Calculated properties

## first transition state in the aqueous cleavage of the Si-Sb bond of SiH2(OH)-SbH2 (a cluster model of antimony-doped silicon) by acid hydrolysis with H3O⁺, 3 further explicit waters, etchant at 1 mol/L, associative path; at this point: 2 H transfers
B3LYP-D4/C-PCM results
Si-Sb distance (bond to the leaving group): 2.597 Å
magnitude of the imaginary frequency: 504 cm-1

## the first intermediate in the aqueous cleavage of the Si-Sb bond of Si(OH)3-SbH2 (a cluster model of antimony-doped silicon) by water, 3 further explicit waters, in pure water, associative path; at this point: adduct
B3LYP-D4/C-PCM results
Si-Sb distance (bond to the leaving group): 2.599 Å